PBEsol predicts that the Au_{Al} defect in AlB2 (P6/mmm, No. 191) (4.17% Au doping) has a DOS near EF (about ±0.4 eV) of 0.135 states/eV per atom. LDA predicts that Co3Ge2Si (P-3m1, No. 164) has a DOS near EF (about ±0.4 eV) of 0.783 states/eV per atom, a spin polarization ratio near the Fermi energy of -27.71 % and a largest single-site spin moment (m_max) of 0.530 Bohr magnetons. r2SCAN gives the Ir_{Co} defect (next to 3 Ga and 6 Zr) in Co2Ga4Zr3 (P-6, No. 174) (1-in-6 replacement) (remark: doubtful: two programs disagree under PBEsol) a DOS near EF (about ±0.4 eV) of 0.473 states/eV per atom. r2SCAN+rVV10 gives the As_{Te} defect (site 1 of 4) in MoTe4Ti (P-3m1, No. 164) (1-in-24 replacement) a DOS near EF (about ±0.4 eV) of 0.325 states/eV per atom. vdW-DF3-opt2 predicts that C2Ge2Nb3Ti (P3m1, No. 156) has a DOS near EF (about ±0.4 eV) of 0.475 states/eV per atom. HSE06 predicts that the Ag_{Ni} defect in Ni2SrZn3 (P6/mmm, No. 191) (1-in-12 replacement) has a DOS near EF (about ±0.4 eV) of 0.392 states/eV per atom. PBEsol gives the Cu_{Ni} defect in As2HfNi2 (P-3m1, No. 164) (1-in-12 replacement) a DOS near EF (about ±0.4 eV) of 0.568 states/eV per atom. BLYP predicts that RuV3Zr2 (P63/mmc, No. 194) has a DOS near EF (about ±0.4 eV) of 1.082 states/eV per atom. PBEsol gives the H_{i}^0 defect in AgAu6Sn (P-6m2, No. 187) (supercell of 24 atoms) a DOS near EF (about ±0.4 eV) of 0.288 states/eV per atom. r2SCAN gives a neutral Ba vacancy in Ba2IrO6 (Fm-3m) (72-atom cell) a DOS near EF (about ±0.4 eV) of 0.578 states/eV per atom. optB88-vdW predicts that Mo substituting for Ti (site 3 of 3) in Ti3W3Al2C4 (P3m1) (16.7% Mo) has a DOS near EF (about ±0.4 eV) of 0.494 states/eV per atom. r2SCAN gives the Ge_{Sb} defect in Pd2SbTi (P4/mmm, No. 123) (1-in-8 replacement) a DOS near EF (about ±0.4 eV) of 0.692 states/eV per atom. AM05 predicts that a neutral Pd-on-Hf antisite in Hf3PdNiAuAl3 (P3) (27-atom cell) has a DOS near EF (about ±0.4 eV) of 0.574 states/eV per atom. GFN1-xTB (tight binding) predicts that C3GeSi3Sn (P3m1, No. 156) has a DOS near EF (about ±0.4 eV) of 0.119 states/eV per atom. r2SCAN+rVV10 gives the V_{In}^0 defect (site 4 of 5) in ordered In2.5Al0.5NAs2 (P3m1, No. 156) (supercell of 36 atoms) a DOS near EF (about ±0.4 eV) of 0.204 states/eV per atom. HSEsol predicts that the I_{Se} defect (next to 1 Nb and 2 Se) in a sheet of NbSe5 (1-in-30 replacement) has a DOS near EF (about ±0.4 eV) of 0.139 states/eV per atom.